Simulation summary

α-cristobalite SiO2(101) with 4.9 NH2 per nm², etch step (*O)2Si(OH)2 + H2O(g) + H2O(g) → (*O)Si(OH)3 + *OH + H2O(g) (H2O breaking the Si-O back bond, with a second H2O as the proton's relay; once the site has reacted with 1 H2O), A_cell = 1.63 nm² | r²SCAN+rVV10 (remark: the surface is metastable, as it has a lower form) | zero-point correction to the activation barrier (from the adsorbed state): -0.03 eV | zero-point correction to the transition-state energy (relative to the separated reactants): 0.18 eV | zero-point correction to the co-adsorption energy of both molecules before reaction: 0.21 eV | zero-point correction to the reaction energy (from the separated reactants to the separated products): 0.09 eV
cubic BN (F-43m, cubic), N primary knock-on atom (PKA), one 56.3 eV recoil event along [0.32 -0.48 1] in a 184-atom cell at 0 K, 4-fold coordinated by B, launched 26° from the vector to a bonded neighbour, initial line of flight passing 0.6 Å from the N atom 4.4 Å ahead | PBEsol on r²SCAN geometries (remark: not checked against measurements) | potential energy over the perfect crystal's (at the trajectory's highest frame): 44.36 eV
unsupported (0001) nanosheet of 7 cation layers taken from the wurtzite polymorph of GaN (P6_3mc), 2×2 cell, 3 pairs of OH⁻ (+ face) and H⁺ (− face), 1 Ga → Y per 35 Å² cell, dopants in the outermost cation plane at the + face | PBEsol on r²SCAN+rVV10 geometries (remark: the same calculation in r2SCAN+rVV10 missed its lab check) | segregation energy from the film's middle (negative if favorable): -3.336 eV per Y
cubic Mo (Im-3m, cubic), cleavage along a (100) plane doped with Zn at Mo sites, 1 Zn per 4 primitive in-plane unit cells (planar density 2.52 × 10¹⁴ cm⁻²), electrically neutral cell, cleaved between layers initially 1.58 Å apart, Zn on the relaxed fracture surface | DFT (r2SCAN) (remark: r2SCAN probably overstates the clean faces' magnetism) | work function (of the face with Zn): 3.7 eV
near-interface V_Ga-H defect in an Al2O3/GaN(0001) stack, 0.8 Å deep in GaN, interface 1, Ga-face (0001) GaN/Al2O3 | DFT (r2SCAN) (remark: one site in one model; includes a wider rearrangement of the stack; not checked against measurements) | binding energy (positive if bound) relative to a free H atom (charge -2 before and after): 4.79 eV | binding energy (positive if bound) relative to a free H atom (Fermi level at the CBM of GaN): 4.10 eV
SiO2/4H-SiC(1-100) interface, Si atom (bonded to 3 O at 1.66 to 1.71 Å and 1 Si at 2.48 Å; 1.3 Å from the defect's centre; 5.4 Å into the amorphous SiO2 from the interface) at an O vacancy (charge 0; 5.4 Å into the amorphous SiO2 from the interface) in a stack | HSE06 ΔSCF (remark: atoms' shifts narrowly missed their lab check; one small model of the interface; the frozen core made Si's shifts 12% too large in test molecules; includes this model's interface dipole) | core-level Si 2p binding-energy shift (relative to the mean line inside the 4H-SiC without the defect): 2.48 eV
baddeleyite-type HfO2, Si_Hf–Sn_Hf pair, charge +1, spin 1/2, about C1 symmetry, nucleus: Si with 4 O at 1.64 to 1.67 Å, part of the defect, 2.84 Å from the atom with the most spin | hybrid DFT (HSE06) (remark: the isotropic part lacks core polarization) | isotropic ²⁹Si hyperfine coupling a: 16.1 MHz | axial ²⁹Si hyperfine coupling b (A∥ = a + 2b): -0.61 MHz
reaction AlH3(N(CH3)3)* → AlH3* + N(CH3)3* on Al/Rh-terminated RhAl(110) precovered with 5.9 Cl per nm², slab cell with a surface area of 1.01 nm² | rev-vdW-DF2 (remark: this method missed its lab check on clean surfaces' barriers; the layer rearranges into a higher form than its reference, and a lower one may exist; the barrier may be too high, as the path starts above the reactants' lowest state; only an estimate, as no saddle converged) | activation barrier from the adsorbed reactant: 1.11 eV
La,P co-doped antipolar orthorhombic Pbca Hf0.5Zr0.5O2 with 3.12% La and 3.12% P on the cation sites, fully relaxed, single Hf15Zr15LaPO64 SQS | DFT (LDA) (remark: not checked against measurements) | energy relative to the polar Pca21 phase: 7.1 meV per formula unit
amorphous InGaZnO4 surface carrying 6.9 × 10¹⁴ OH/cm², band of the O-H stretch of hydrogen-bonded OH bonded to In and Zn (one mode per cell) at the reacting site after the step O-H* + O-AlMe2* → (O)2AlMe* + CH4 (earlier: AlMe3 monomer binds at O-H and loses Me as CH4), 1.2 nm² per periodic cell | r²SCAN+rVV10 (remark: such values missed their lab check in r2SCAN+rVV10; one small patch, and a learned potential made the glass; noisy force constants; the product may have lower forms) | harmonic wavenumber: 3660 cm-1 | harmonic wavenumber with D in place of H: 2665 cm-1
ClO⁻-mediated Ge–Ge bond oxidation of the Ge model cluster Ge(OH)3–GeH3 in water, 3 extra explicit waters, c(etchant) = 1 mol/L, oxidation in one step | ωB97M-V/SMD//B3LYP-D4 (remark: this method missed its lab check; only the oxidant's O transfer was searched, and its Cl transfer may be much faster; ωB97M-V's barriers for Ge and SiGe are far above those from measured etch rates) | Gibbs energy barrier at 25 °C (largest rise from the reactants or any minimum reached first): 80.3 kJ/mol | log10 of the Eyring rate per bond in s⁻¹ (25 °C, 1 mol/L of etchant): -1.3 | log10 of the second-order Eyring rate constant per bond in L mol⁻¹ s⁻¹ (25 °C, dilute limit): -1.3
vapor-phase conversion of SnCl2 and SiF4 into SnClF and SiClF3 by exchange of ligands | CCSD(T)//ωB97X-D3(BJ) (remark: not checked against measurements) | reaction enthalpy at 298 K: 82.4 kJ/mol
N on Si's site near the interface of SiO2 on Si0.75Ge0.25(001) strained to Si, at a depth of 3.8 Å in the Si0.75Ge0.25 from interface 1 | hybrid DFT (HSE06) (remark: one site in one model; one charge is only metastable; this method missed its lab check) | transition level above valence band of Si0.75Ge0.25 (+1/0): -0.19 eV
amorphous In-Ga-O with In:Ga = 1:1, H atom (neighbours Ga at 1.63 Å (which has 4 O), In at 2.06 Å (5 O); nearest O at 2.52 and 2.55 Å) at an O vacancy holding two H (charge 0; as two H on metals; the missing O was bonded to 2 In and 1 Ga; nearest metals Ga at 1.7 Å, In at 2.2 Å, In at 2.2 Å, In at 3.6 Å and Ga at 3.7 Å) | LAK on r²SCAN geometries (remark: such values missed their lab check, which had only other elements; a learned potential made the glass) | quadrupole coupling C_Q of ²H: 0.071 MHz | field-gradient asymmetry η: 0.07
Ge(100) 2×1 with both atoms of every dimer bearing one H, and Br in place of 3.1 H per nm², 1.28 nm² slab cell | r²SCAN+rVV10 (remark: from a provisional projection) | mean Br-Ge ICOHP (added Br bonded to 1 Ge): -5.64 eV | mean Br-Ge bond order ICOBI (added Br bonded to 1 Ge): 0.90
amorphous Ga-Zn-O with Ga:Zn = 1:5, Zn atom (bonded to 4 O; 2.57 Å from the defect) (the higher in coupling of 2 such) at interstitial H (charge +1; as a hydroxyl; nearest metals Zn at 2.3 Å, Zn at 2.3 Å, Zn at 2.5 Å, Zn at 2.6 Å and Zn at 2.6 Å) | DFT (r2SCAN) (remark: such values missed their lab check; a learned potential made the glass) | quadrupole coupling C_Q of ⁶⁷Zn: 31.7 MHz | field-gradient asymmetry η: 0.24